{"formula": "SrAu2SiSe4", "sg": "I222", "case": "(010) surface, 19.3 Å film", "xc": "HISS", "remark": "doubtful: it includes the strain energy of another functional's geometry", "E_surf [J/m2]": 0.38}